First-principles data

compound; symmetry; theory; result
tetragonal ScInSn2; P4/mmm, No. 123; r²SCAN; "plasma frequency 6.71 eV; rms band velocity at the Fermi level 9.63 ×10⁵ m/s; ρ0λ product 11.2 ×10⁻¹⁶ Ω m²; smallest intraband plasma frequency 6.68 eV; ħω_p (max) 6.73 eV; ρ × λ (best axis) 11.0 ×10⁻¹⁶ Ω m²"
monoclinic Tl3CuCd2F9; C2/m, No. 12; r²SCAN+U; formation enthalpy -2.15 eV/atom
tetragonal LaZrPt; P4/nmm, No. 129; r²SCAN; "average Bader charge of La 1.20 e; average Bader charge of Zr 1.50 e; average Bader charge of Pt -2.70 e"
tetragonal Sr2Rh4ZnSb3; P-4m2, No. 115; r²SCAN; "CIELAB lightness L* 78; a* 1; b* (CIELAB color) 2; chroma C* 3"